SrHfO3 (space group R-3) by r2SCAN => one-dimensional rms displacement of Sr atoms at 298 K 0.088 Å, one-dimensional rms displacement of Hf atoms at 298 K 0.065 Å, one-dimensional rms displacement of O atoms at 298 K 0.088 Å
La2O2Se (space group P-3m1) by r2SCAN => one-dimensional rms displacement of La atoms at 298 K 0.070 Å, one-dimensional rms displacement of O atoms at 298 K 0.087 Å, one-dimensional rms displacement of Se atoms at 298 K 0.082 Å
Cs2P2Se6 (space group Immm, orthorhombic) by r²SCAN+rVV10 => one-dimensional rms displacement of Cs atoms at 298 K 0.170 Å, one-dimensional rms displacement of P atoms at 298 K 0.150 Å, one-dimensional rms displacement of Se atoms at 298 K 0.169 Å
SrLa2O4 (space group Pnma, orthorhombic) by r2SCAN => one-dimensional rms displacement of Sr atoms at 298 K 0.099 Å, one-dimensional rms displacement of La atoms at 298 K 0.077 Å, one-dimensional rms displacement of O atoms at 298 K 0.102 Å
Ba2Co(AsO4)2 (space group P-1, triclinic) by r²SCAN+U => one-dimensional rms displacement of Ba atoms at 298 K 0.099 Å, one-dimensional rms displacement of Co atoms at 298 K 0.094 Å, one-dimensional rms displacement of As atoms at 298 K 0.084 Å, one-dimensional rms displacement of O atoms at 298 K 0.113 Å
ekanite (Ca2ThSi8O20) by r2SCAN => one-dimensional rms displacement of Ca atoms at 298 K 0.095 Å, one-dimensional rms displacement of Th atoms at 298 K 0.064 Å, one-dimensional rms displacement of Si atoms at 298 K 0.073 Å, one-dimensional rms displacement of O atoms at 298 K 0.115 Å
CuCoCrO4 (space group P4122) by r²SCAN+U => one-dimensional rms displacement of Cu atoms at 298 K 0.098 Å, one-dimensional rms displacement of Co atoms at 298 K 0.053 Å, one-dimensional rms displacement of Cr atoms at 298 K 0.058 Å, one-dimensional rms displacement of O atoms at 298 K 0.066 Å
NiPd3S4 (space group P42/m, tetragonal) by r2SCAN => one-dimensional rms displacement of Ni atoms at 298 K 0.077 Å, one-dimensional rms displacement of Pd atoms at 298 K 0.077 Å, one-dimensional rms displacement of S atoms at 298 K 0.075 Å
spinel Y2CdS4 (space group Fd-3m) by r²SCAN+rVV10 => one-dimensional rms displacement of Y atoms at 298 K 0.099 Å, one-dimensional rms displacement of Cd atoms at 298 K 0.109 Å, one-dimensional rms displacement of S atoms at 298 K 0.100 Å
β-LaB5O9 by r2SCAN => one-dimensional rms displacement of La atoms at 298 K 0.071 Å, one-dimensional rms displacement of B atoms at 298 K 0.073 Å, one-dimensional rms displacement of O atoms at 298 K 0.083 Å
Ca2(Se2O5)(SeO3) (space group P-1) by r2SCAN => one-dimensional rms displacement of Ca atoms at 298 K 0.097 Å, one-dimensional rms displacement of Se atoms at 298 K 0.103 Å, one-dimensional rms displacement of O atoms at 298 K 0.121 Å
CoNb2S6 (space group P-1, triclinic) by r²SCAN+rVV10 => one-dimensional rms displacement of Co atoms at 298 K 0.105 Å, one-dimensional rms displacement of Nb atoms at 298 K 0.082 Å, one-dimensional rms displacement of S atoms at 298 K 0.092 Å
Ba2La4CuPtO10 (space group Cmmm) by r2SCAN => one-dimensional rms displacement of Ba atoms at 298 K 0.099 Å, one-dimensional rms displacement of La atoms at 298 K 0.070 Å, one-dimensional rms displacement of Cu atoms at 298 K 0.070 Å, one-dimensional rms displacement of Pt atoms at 298 K 0.062 Å, one-dimensional rms displacement of O atoms at 298 K 0.099 Å
hexagonal ZnTiO3 by r2SCAN => one-dimensional rms displacement of Zn atoms at 298 K 0.081 Å, one-dimensional rms displacement of Ti atoms at 298 K 0.067 Å, one-dimensional rms displacement of O atoms at 298 K 0.076 Å
Sr2GeO4 (space group P21/c, monoclinic) by r2SCAN => one-dimensional rms displacement of Sr atoms at 298 K 0.088 Å, one-dimensional rms displacement of Ge atoms at 298 K 0.070 Å, one-dimensional rms displacement of O atoms at 298 K 0.103 Å
TeSe2 (space group P21, monoclinic) by r²SCAN+rVV10 => one-dimensional rms displacement of Te atoms at 298 K 0.145 Å, one-dimensional rms displacement of Se atoms at 298 K 0.153 Å
ThB2O5 (space group C2/c) by r2SCAN => one-dimensional rms displacement of Th atoms at 298 K 0.074 Å, one-dimensional rms displacement of B atoms at 298 K 0.092 Å, one-dimensional rms displacement of O atoms at 298 K 0.117 Å
α-cristobalite SiO2 (space group P41212) by r2SCAN => one-dimensional rms displacement of Si atoms at 298 K 0.087 Å, one-dimensional rms displacement of O atoms at 298 K 0.127 Å
Ti8AlC4 (space group I4/m, tetragonal) by r2SCAN => one-dimensional rms displacement of Ti atoms at 298 K 0.062 Å, one-dimensional rms displacement of Al atoms at 298 K 0.088 Å, one-dimensional rms displacement of C atoms at 298 K 0.066 Å
Nd2Zr2O7 (space group Fd-3m, cubic) by r2SCAN => one-dimensional rms displacement of Nd atoms at 298 K 0.088 Å, one-dimensional rms displacement of Zr atoms at 298 K 0.061 Å, one-dimensional rms displacement of O atoms at 298 K 0.081 Å
K2Pt(NO2)4Br2 (space group P21/c) by r2SCAN => one-dimensional rms displacement of K atoms at 298 K 0.155 Å, one-dimensional rms displacement of Pt atoms at 298 K 0.109 Å, one-dimensional rms displacement of N atoms at 298 K 0.133 Å, one-dimensional rms displacement of Br atoms at 298 K 0.141 Å, one-dimensional rms displacement of O atoms at 298 K 0.172 Å
NdNi2Ge2 (space group I4/mmm, tetragonal) by r2SCAN => one-dimensional rms displacement of Nd atoms at 298 K 0.076 Å, one-dimensional rms displacement of Ni atoms at 298 K 0.101 Å, one-dimensional rms displacement of Ge atoms at 298 K 0.087 Å
RbSc5Te8 (space group C2/m, monoclinic) by r²SCAN+rVV10 => one-dimensional rms displacement of Rb atoms at 298 K 0.253 Å, one-dimensional rms displacement of Sc atoms at 298 K 0.105 Å, one-dimensional rms displacement of Te atoms at 298 K 0.102 Å
low-temperature tetragonal Pr2NiO4 by r²SCAN+U => one-dimensional rms displacement of Pr atoms at 298 K 0.072 Å, one-dimensional rms displacement of Ni atoms at 298 K 0.070 Å, one-dimensional rms displacement of O atoms at 298 K 0.091 Å
Ag2ZnFeF7 weberite by r²SCAN+U => one-dimensional rms displacement of Ag atoms at 298 K 0.147 Å, one-dimensional rms displacement of Zn atoms at 298 K 0.101 Å, one-dimensional rms displacement of Fe atoms at 298 K 0.086 Å, one-dimensional rms displacement of F atoms at 298 K 0.144 Å
Pt2NiGe (space group Fmmm) by r2SCAN => one-dimensional rms displacement of Pt atoms at 298 K 0.077 Å, one-dimensional rms displacement of Ni atoms at 298 K 0.085 Å, one-dimensional rms displacement of Ge atoms at 298 K 0.082 Å
CsCu3S2 (space group P-3m1, trigonal) by r²SCAN+rVV10 => one-dimensional rms displacement of Cs atoms at 298 K 0.164 Å, one-dimensional rms displacement of Cu atoms at 298 K 0.157 Å, one-dimensional rms displacement of S atoms at 298 K 0.153 Å
CaCrO(PO4) (space group C2/c, monoclinic) by r²SCAN+U => one-dimensional rms displacement of Ca atoms at 298 K 0.106 Å, one-dimensional rms displacement of Cr atoms at 298 K 0.061 Å, one-dimensional rms displacement of P atoms at 298 K 0.060 Å, one-dimensional rms displacement of O atoms at 298 K 0.081 Å
BaNd2ZnO5 (space group I4/mcm, tetragonal) by r2SCAN => one-dimensional rms displacement of Ba atoms at 298 K 0.084 Å, one-dimensional rms displacement of Nd atoms at 298 K 0.065 Å, one-dimensional rms displacement of Zn atoms at 298 K 0.072 Å, one-dimensional rms displacement of O atoms at 298 K 0.092 Å
TlSc3(BO3)4 (space group R32) by r2SCAN => one-dimensional rms displacement of Tl atoms at 298 K 0.081 Å, one-dimensional rms displacement of Sc atoms at 298 K 0.068 Å, one-dimensional rms displacement of B atoms at 298 K 0.075 Å, one-dimensional rms displacement of O atoms at 298 K 0.090 Å
Gd6NiTe2 (space group P-62m, hexagonal) by r²SCAN+rVV10 => one-dimensional rms displacement of Gd atoms at 298 K 0.096 Å, one-dimensional rms displacement of Ni atoms at 298 K 0.126 Å, one-dimensional rms displacement of Te atoms at 298 K 0.090 Å
KAg3Mn(CN)6 (space group P312, trigonal) by r2SCAN => one-dimensional rms displacement of K atoms at 298 K 0.185 Å, one-dimensional rms displacement of Ag atoms at 298 K 0.214 Å, one-dimensional rms displacement of Mn atoms at 298 K 0.143 Å, one-dimensional rms displacement of C atoms at 298 K 0.185 Å, one-dimensional rms displacement of N atoms at 298 K 0.185 Å